Computed values

compound, space group, system, functional, remark, result
Cd3ZnS3Se, Cm, "(010) surface, 4.1 Å film", r2SCAN+D3(BJ), doubtful: it includes the strain energy of another functional's geometry, surface energy per unit area 0.44 J m-2
BaAg6P2, "P4/mmm, No. 123", -, HISS, -, density of states within about 0.4 eV of the Fermi energy 0.166 states/eV per atom
Ag2V3S6Te, "P-62m, No. 189", "Zn substitutional on Ag (Zn_Ag), 1/6 substitution", OFR2, -, density of states within about 0.4 eV of the Fermi energy 0.374 states/eV per atom
BiSbTe3, "R3m, No. 160", -, PET-OMAD-S+D3(BJ) (machine-learned potential), -, atomic volume 30.6 Å^3/atom
PtNi6Zn2, "C2/m, No. 12", "(100) slab, thickness t = 11.3 Å", DFT-PBEsol, -, surface energy per unit area 2.13 J m-2
Ba2HfO4, "I4/mmm, No. 139", "(001) slab, thickness t = 20.0 Å", rVV10, -, calculated Eg^dir 2.728 eV
YSiTe3, "P-31m, No. 162", "free-standing 2D crystal, 1-layer", r2SCAN+D3(BJ), -, electron effective mass 0.39 m0
ordered Cd0.5Zn0.5SiAs2, "I-4, No. 82", -, DFT-r2SCAN, -, atomic volume 22.7 Å^3/atom
Ba3SiO, "Imma, No. 74", "neutral vacancy on the Si sublattice (V_Si), supercell of 30 atoms", DFT-HSE06, doubtful, total spin magnetic moment of the cell 0.250 μB; largest local spin magnetic moment μ_spin 0.032 μB
KGdTe2, R-3m, -, HSE12, -, magnetic moment per atom 1.75 μB per atom
BaCo6As4, "I4/mmm, No. 139", -, DFT-PBEsol, -, density of states within about 0.4 eV of the Fermi energy 0.685 states/eV per atom; isotropic shear modulus μ (Hill approximation) 65.19 GPa; polycrystalline Young's modulus (Hill) 166.3 GPa; elastic stiffness coefficient c11 224.0 GPa; elastic stiffness coefficient c12 92.41 GPa; elastic stiffness coefficient c13 85.26 GPa
InGa3ScAlN6, R3, -, DFT-PBEsol, -, electron effective mass 0.20 m0
laurionite-type SrHOI, -, -, HSE12+SOC, -, calculated Eg^dir 4.988 eV
SrAu4ZnIn, -, "(100) film, about 7 Å thick", DFT-HSE06, -, work function Φ 4.23 eV
YCuIn, "P-62m, No. 189", "(10-10) slab, thickness t = 12.9 Å", DFT (LDA), doubtful: it includes the strain energy of another functional's geometry, surface energy per unit area 1.58 J m-2
beta-TaNO, -, "Lu substitutional on Ta (Lu_Ta), 6.25% Lu doping", DFT-r2SCAN, -, unit cell dimension a 5.018 angstrom; unit cell dimension b 5.037 angstrom; c-axis length 5.216 angstrom; mean distance between the dopant and its 7 nearest neighbours 2.235 angstrom; relative variation of the volume per atom 1.586 %
In2Ga4P5Sb, Cm, -, r2SCAN0, "doubtful: the k-mesh, or the interpolation on it, may be too coarse", calculated max. energy gap near EF 2.278 eV
ordered Sb2Se1.5Te1.5, "Immm, No. 71", "(001) slab, thickness t = 10.8 Å", DFT-r2SCAN, doubtful, work function Φ 4.41 eV
MnAgAl2, "P4/mmm, No. 123", "(110) slab, thickness t = 7.9 Å", DFT-PBEsol, -, density of states within about 0.2 eV of the Fermi energy 0.598 states/eV per atom; largest local spin magnetic moment μ_spin 3.016 μB
Cu7GaSi2, "I4/mmm, No. 139", -, DFT (LDA), -, density of states within about 0.2 eV of the Fermi energy 0.285 states/eV per atom
Ca3Y, "P4/nmm, No. 129", "neutral vacancy on the Y sublattice (V_Y), supercell of 32 atoms", DFT-HSE06, -, density of states within about 0.4 eV of the Fermi energy 0.960 states/eV per atom
Mn2Te3, "P6_3/mcm, No. 193", -, HLE17, -, calculated Eg 0.00 eV
TiSnTaSe6, "P3m1, No. 156", "I substitutional on Se (I_Se) (site 6 of 6), 1/24 substitution", HSE06+D3(BJ), -, ΔE_sub -0.22 eV
CsRhS2, "C2/m, No. 12", -, DFT-PBEsol, doubtful, harmonic mean of the directional hole effective masses 0.964 m0